Calculated properties

When SnSi₇ (R3, no. 146) (at 3 GPa) is calculated with GFN1-xTB (tight binding), the volume is 19.9 A^3/atom.
When FeSi-type RuSi (P213) is calculated with PBE, the volume is 13.3 A^3/atom.